- MgZn4S5 (P3m1): HSE06 static permittivity 8.0
- rhombohedral Li2Sn2Se3 (R-3m, no. 166): r2SCAN+rVV10 energy of formation -0.82 eV/atom
- TaNb2C2 (C2/c), spin-orbit: if heavy: Ziman's formula (on r2SCAN's electron-phonon coupling, with PBEsol's spin-orbit correction) rise of the phonon-limited resistivity with temperature at 300 K in r2SCAN, with any correction for spin-orbit coupling 0.416 % per K
- orthorhombic Sc3MoB7 (Cmcm, no. 63): r2SCAN calculated band gap 0.00 eV
- Sr3(AsO4)2 (R-3m): HSE06 calculated least direct gap 6.27 eV
- rhombohedral Nb2Ga4C5 (R-3m, no. 166): r2SCAN volume 11.8 Å³/atom
- hexagonal CaHgSn (P6_3mc, no. 186): r2SCAN+rVV10 spin polarisation of the current, negative for the minority spin 0.00 %, root-mean-square Fermi velocity 4.74 10⁵ m/s, lowest plasma frequency of any direction 1.12 eV, resistivity times mean free path 101.0 10⁻¹⁶ Ω m², resistivity times mean free path, along the best axis 82.3 10⁻¹⁶ Ω m², resistivity times mean free path, along the worst axis 185.4 10⁻¹⁶ Ω m²
- chalcopyrite CdGeP2 (I-42d): Boltzmann equation in the hybrid HSE06 share of the lattice thermal conductivity that is tunnelling between modes at 300 K by the Boltzmann equation in HSE06 0.80 %, ratio of the best direction's lattice thermal conductivity to the worst's at 300 K by the Boltzmann equation in HSE06 1.00, lattice thermal conductivity in its worst direction at 300 K by the Boltzmann equation in HSE06 15.50 W/(m K), mean width of the phonons, as a share of their frequency, at 300 K by the Boltzmann equation in HSE06 0.65 %, mean lattice thermal conductivity in HSE06 at 300 K 15.5 W/(m K); vs expt.: thermal conductivity 0.11 W/(cm K), or 11 W/(m K) (polycrystal, 298.2 K, n-type, stoichiometric)
- orthorhombic La(CN2)F (Cmcm, no. 63): BSE on r2SCAN linear dichroism of the F K edge 0.92 Mb, depth of the F K edge's first peak under the conduction band by the Bethe-Salpeter equation 0.5 eV
- CdZn3O4 (P3m1): r2SCAN shear modulus 31 GPa, Young's modulus 87 GPa
- HfAg3 (P4/mmm): r2SCAN+D4, from the optical spectrum plasma energy of the free electrons 5.78 eV
- orthorhombic Zr2TiO6 (Pbcn, no. 60): r2SCAN (remark: without LO-TO splitting) top optical phonon 847 cm-1
- rhombohedral Sr4SnO6 (R-3c, no. 167): r2SCAN net moment 0.00 μB/atom
- orthorhombic ScTi2N3 (Immm, no. 71): r2SCAN bulk modulus 266 GPa
- trigonal RbMnIO6 (P312, no. 149), temperature: 300, mass of: Rb, mass: 39.1: Boltzmann equation in r2SCAN+U, with Rb's mass set to 39.1 mean width of the phonons, as a share of their frequency, at 300 K by the Boltzmann equation in r2SCAN+U, with one element's mass changed 1.10 %, share of the lattice thermal conductivity that is tunnelling between modes at 300 K by the Boltzmann equation in r2SCAN+U, with one element's mass changed 2.00 %, share of the heat-carrying phonons' scattering that is by four-phonon collisions at 300 K by the Boltzmann equation in r2SCAN+U, with one element's mass changed 9.0 %, free path beyond which half of the heat is carried at 300 K by the Boltzmann equation in r2SCAN+U, with one element's mass changed 24.4 nm
- orthorhombic TiSCl (Pmmn, no. 59): r2SCAN+D4 largest atomic moment 0.54 μB, magnetisation 0.00 T, size of the spin polarisation at Fermi level 0.00 %, lead of parallel spins over the best other order -15 meV per magnetic atom